Computed values

| crystal | space group | theory | mean atomic volume [A^3/atom] |
|---|---|---|---|
| K3RbPd6Te8 | C2, no. 5 | MACE-MPA-0 (machine-learned potential) | 31.0 |